Computed values

Within r2SCAN+SOC, germanium on the bismuth site (11-fold site) in a sheet of BiCu (1 in 16) (remark: doubtful: it includes the strain energy of another functional's geometry) is found to have a substitution energy E_sub of 0.45 eV.